DFT results

| compound | space group | theory | result |
|---|---|---|---|
| La₂SiBr₂ | C2/m | MACE-MPA-0+D3(BJ) (machine-learned potential) | shear modulus (VRH average) 10.32 GPa; aggregate Young's modulus Y (VRH) 26.97 GPa; ν (Hill average) 0.307 |
| Ag₄SnSe₅ | I4/m | MACE-MPA-0 (machine-learned potential) | shear modulus (VRH average) 18.59 GPa; aggregate Young's modulus Y (VRH) 49.91 GPa; c11 75.27 GPa; c12 35.56 GPa; c13 37.99 GPa; c33 108.5 GPa |
| Ta₂WMo | P4mm | EAM (force field) | shear modulus (VRH average) 95.90 GPa; aggregate Young's modulus Y (VRH) 252.9 GPa; c11 333.1 GPa; c12 179.1 GPa; c13 179.9 GPa; c33 345.8 GPa |
| B3N2P | I-4m2 | GGA-PBEsol | shear modulus (VRH average) 252.4 GPa; aggregate Young's modulus Y (VRH) 579.5 GPa; c11 612.1 GPa; c12 52.30 GPa; c13 143.4 GPa |
| Sc₂Rh₄Zn₂B | I4/mmm | MACE-MPA-0 (machine-learned potential) | shear modulus (VRH average) 32.60 GPa; aggregate Young's modulus Y (VRH) 91.24 GPa; c11 267.9 GPa; c12 70.12 GPa; c13 121.0 GPa; c33 199.9 GPa |
| Ca₄MgIn₃ | R3̄m | PET-OMat-S (machine-learned potential) | shear modulus (VRH average) 18.30 GPa; aggregate Young's modulus Y (VRH) 46.06 GPa; c11 68.91 GPa; c12 18.07 GPa; c13 8.25 GPa; c33 79.03 GPa |
| SrSc4Zn5 | P4/mmm | PET-OMat-S (machine-learned potential) | shear modulus (VRH average) 33.28 GPa; aggregate Young's modulus Y (VRH) 84.30 GPa; c11 83.66 GPa; c12 45.94 GPa; c13 48.61 GPa; c33 88.65 GPa |
| Ru₃RhPt₂ | P3m1 | PET-MAD-S 1.6 (machine-learned potential) | shear modulus (VRH average) 102.3 GPa; aggregate Young's modulus Y (VRH) 270.5 GPa; c11 448.9 GPa; c12 178.9 GPa; c13 151.2 GPa; c33 417.5 GPa |
| Ba2TmCu3O6 | P4/mmm | SevenNet-l3i5 (machine-learned potential) | shear modulus (VRH average) 39.73 GPa; aggregate Young's modulus Y (VRH) 103.9 GPa; c11 206.5 GPa; c12 95.29 GPa; c13 43.29 GPa; c33 105.0 GPa |
| ScRu₂CoGa₄ | R3̄m | PET-OMat-S (machine-learned potential) | shear modulus (VRH average) 40.89 GPa; aggregate Young's modulus Y (VRH) 111.2 GPa; c11 221.2 GPa; c12 127.9 GPa; c13 104.8 GPa; c33 136.3 GPa |
| W₂S₃Te | R3m | rev-vdW-DF2 | shear modulus (VRH average) 38.04 GPa; aggregate Young's modulus Y (VRH) 92.73 GPa; c11 214.5 GPa; c12 44.53 GPa; c13 14.18 GPa; c33 48.53 GPa |
| Ga₄AlAsSb₄ | Cm | PET-OMat-S+D3(BJ) (machine-learned potential) | shear modulus (VRH average) 30.75 GPa; aggregate Young's modulus Y (VRH) 77.36 GPa; ν (Hill average) 0.258; empirically estimated Vickers hardness 4.643 GPa; polycrystalline P-wave velocity 4.248 km s⁻¹; transverse wave speed cT in a polycrystalline solid 2.427 km s⁻¹ |